Calculated properties

ordered Sn0.5Ge0.25Si0.25 (P21/m), (001) facet, 14.0 Å film with H-terminated surfaces
functional: HSE12s
CBM depth below vacuum: 3.8 eV

Al2Au2Zr, (100) film, around 8 angstroms thick, outermost aluminum swapped out for indium
functional: HSE06
remark: doubtful: the cells may differ in a second way, such as a distortion that only some of them made, so their differences needn't come from the stated change
WF: 4.2 eV

AlGaIn2Te4 (C2), (100) facet, film thickness 10.5 Å
functional: r²SCAN
remark: doubtful: the cells may differ in a second way, such as a distortion that only some of them made, so their differences needn't come from the stated change
calculated lowest direct bandgap: 0.643 eV

Al3CuCoRh (Amm2), (010) facet, film thickness 10.4 Å
functional: GGA-PBEsol
WF: 4.8 eV

NbNiSn (P63/mmc), neutral Sn-on-Nb antisite, 36-atom cell, from the pure elements
functional: r2SCAN+rVV10
E_form: 1.0 eV

La2Pd3AgGe4 (C222)
functional: HSE06
density of states within about 0.4 eV of the Fermi energy: 0.385 states/eV per atom

Ga2Ni2Ca (Fmmm)
functional: PBEsol+DMFT
largest screened d-shell local moment in the paramagnetic phase: 0.059 μB
maximum short-time (τ = 0) d-shell moment: 0.966 μB
quasiparticle mass enhancement: 1.194

GdPdTl (P-62m)
functional: HISS
density of states within about 0.2 eV of the Fermi energy: 0.439 states/eV per atom
spin polarisation of the electronic states near the Fermi level: -8.85 %
largest local magnetic moment (spin contribution): 7.191 μB

Zr5C3N2 (R-3m), neutral H(i) defect, cell size N_atoms = 40
functional: r2SCAN+SOC
density of states within about 0.4 eV of the Fermi energy: 0.225 states/eV per atom

IrSbS (Pca21), (100) surface, 12.1 Å film
functional: GGA-PBEsol
CBM depth below vacuum: 4.8 eV

Al2IrLa (R3m), Ni(Ir) defect, 1 in every 16 substituted
functional: r²SCAN
lattice parameter along the a axis: 4.356 Å
c: 16.03 Å
mean distance between the dopant and its 7 nearest neighbours: 2.585 Å
lattice volume change on a per-atom basis: -0.242 %

Co7Ti4Ge6 (Im-3m), Sn(Ge) defect, 1 in every 12 substituted
functional: HSE06
density of states within about 0.4 eV of the Fermi energy: 0.583 states/eV per atom

BiAuBaSe3 (P21/m), (010) facet, film thickness 6.4 Å
functional: WC
remark: doubtful: the cells may differ in a second way, such as a distortion that only some of them made, so their differences needn't come from the stated change
calculated lowest direct bandgap: 0.877 eV

ZnS (P3m1), Na(Zn) defect (site 2 of 8), 1 in every 24 substituted
functional: GGA-PBEsol
remark: doubtful
total spin magnetic moment of the cell: 0.100 μB
largest local magnetic moment (spin contribution): 0.018 μB

Po2Bi2S (R-3m), sheet, 1L nanosheet
functional: HSEsol
ionization energy: 5.3 eV

CdFrCl3 (Pm-3m), neutral Cd(i) defect, 40-atom simulation cell, with respect to the elemental phases
functional: r²SCAN
remark: doubtful
E_form: 3.4 eV

Al2InTlRh8Sc4 (I4/mmm)
functional: PET-OMAD-S (machine-learned potential)
bulk modulus B: 161 GPa

Ni2RhTe6 (P-31m), (10-10) facet, film thickness 17.5 Å
functional: vdW-DF3-opt1
remark: doubtful: it includes the strain energy of another functional's geometry
specific surface energy: 0.8 J/m2

Sn4S5 (I4/m), (001) facet, film thickness 11.1 Å
functional: LDA
WF: 4.8 eV

NbSiSb (P4/nmm), (100) facet, film thickness 7.3 Å
functional: r2SCAN+SOC
density of states within about 0.2 eV of the Fermi energy: 0.581 states/eV per atom

Ca3SeC3 (P-6m2), (11-20) facet, film thickness 4.0 Å
functional: GGA-PBEsol
specific surface energy: 0.7 J/m2

wurtzite BeO (P63mc)
functional: r2SCAN0
calculated width of the largest electronic gap close to E_F: 10.90 eV
calculated HOMO-LUMO gap: 10.90 eV
experiment: band gap = 10.5 eV (wurtzite, approximate value)

AgAu3 (I4/mmm), (100) facet, film thickness 6.1 Å
functional: HISS
density of states within about 0.2 eV of the Fermi energy: 0.214 states/eV per atom

ZrSc2Mg2 (I4/mmm), (101) facet, film thickness 9.5 Å
functional: r²SCAN
WF: 3.4 eV